Computed values

When an ordered monolayer of the carboxylic acid C5H10O2 (R-COOH → RCOO* + ½ H2, R = butyl) on unmodified copper (111) is calculated with rev-vdW-DF2 (remark: this kind of calculation missed its lab check), the packing density with the lowest energy per molecule (out of 3.64, 4.55 and 5.21) is 4.55 molecules/nm².
We ran rev-vdW-DF2 on an ordered monolayer of the phosphonic acid C12H27O3P (R-PO(OH)2 → RPO3H* + ½ H2, R = dodecyl) on bare Co(0001) (remark: this kind of calculation missed its lab check) and found that its packing density with the lowest energy per molecule (out of 3.17, 3.81 and 4.76) is 3.17 molecules/nm².
We ran rev-vdW-DF2 on an ordered monolayer of the phosphonic acid C6H7O3P (R-PO(OH)2 → RPO3* + H2, R = phenyl) on unmodified tungsten (110) (remark: this kind of calculation missed its lab check) and found that its packing density with the lowest energy per molecule (out of 3.54, 4.04 and 4.72) is 4.04 molecules/nm².
When an ordered monolayer of the alkene C4H8 (Si-H* + R-CH=CH2 → Si-CH2CH2R*, R = ethyl) on (111) face of Si with one Si–H bond per top-layer atom is calculated with BEEF-vdW on rev-vdW-DF2 geometries (remark: this kind of calculation missed its lab check), the packing density with the lowest energy per molecule (out of 3.13, 3.91 and 5.21) is 3.13 molecules/nm².
We ran BEEF-vdW on rev-vdW-DF2 geometries on an ordered monolayer of the phosphonic acid C4H11O3P (R-PO(OH)2 → RPO3H* + ½ H2, R = butyl) on unmodified gold (111) (remark: this kind of calculation missed its lab check; without the herringbone reconstruction) and found that its packing density with the lowest energy per molecule (out of 3.43, 3.92 and 4.58) is 3.43 molecules/nm².
We ran optB88-vdW on rev-vdW-DF2 geometries on an ordered monolayer of the sulfonic acid C12H26O3S (R-SO3H → RSO3* + H*, R = dodecyl, H* on a surface anion) on adsorbate-free monoclinic ZrO2(-111) surface (remark: this kind of calculation missed its lab check) and found that its packing density with the lowest energy per molecule (out of 2.25 and 4.51) is 2.25 molecules/nm².
We ran optB88-vdW on rev-vdW-DF2 geometries on an ordered monolayer of the phosphonic acid C8H19O3P (R-PO(OH)2 → RPO3* + H2, R = octyl) on pristine TiN(100) (remark: this kind of calculation missed its lab check) and found that its packing density with the lowest energy per molecule (out of 3.2, 3.74 and 4.48) is 3.20 molecules/nm².
We ran r2SCAN+rVV10 on rev-vdW-DF2 geometries on an ordered monolayer of the silanetriol C12H28O3Si (O-H* + R-Si(OH)3 → O-Si(OH)2R* + H2O, R = dodecyl) on 4H-SiC(0001), with one OH on each top Si atom (remark: this kind of calculation missed its lab check; on the hexagonally stacked one of this polytype's two terraces; the silanes aren't cross-linked) and found that its packing density with the lowest energy per molecule (out of 3.49, 4.07 and 4.88) is 4.07 molecules/nm².
When an ordered monolayer of the alcohol C18H38O (R-OH → RO* + H*, R = octadecyl, H* on a surface anion) on adsorbate-free monoclinic WO3(001) surface is calculated with optB88-vdW on rev-vdW-DF2 geometries (remark: this kind of calculation missed its lab check; at one density or more, protons moved, so the layer isn't quite the equation's product), the packing density with the lowest energy per molecule (out of 1.84 and 3.69) is 3.69 molecules/nm².
When an ordered monolayer of the carboxylic acid C7H6O2 (R-COOH → RCOO* + H*, R = phenyl, H* on a surface anion) on anatase-type TiO2 with a clean exposed (101) plane is calculated with optB88-vdW on rev-vdW-DF2 geometries (remark: this kind of calculation missed its lab check; at one density or more, protons moved, so the layer isn't quite the equation's product), the packing density with the lowest energy per molecule (out of 2.58, 3.45 and 5.17) is 3.45 molecules/nm².
We ran rev-vdW-DF2 on an ordered monolayer of the phosphonic acid C12H24F3O3P (R-PO(OH)2 → RPO3H* + ½ H2, R = 12,12,12-trifluorododecyl) on unmodified molybdenum (110) (remark: this kind of calculation missed its lab check) and found that its packing density with the lowest energy per molecule (out of 3.58, 4.09 and 4.77) is 4.77 molecules/nm².
When an ordered monolayer of the phosphonic acid C6H7O3P (R-PO(OH)2 → RPO3H* + H*, R = phenyl, H* on a surface anion) on Al2O3(0001) (α phase, clean surface) is calculated with BEEF-vdW on rev-vdW-DF2 geometries (remark: this kind of calculation missed its lab check; at one density or more, protons moved, so the layer isn't quite the equation's product; at one density or more, includes a rearrangement of the surface), the packing density with the lowest energy per molecule (out of 2.56, 3.41 and 5.11) is 2.56 molecules/nm².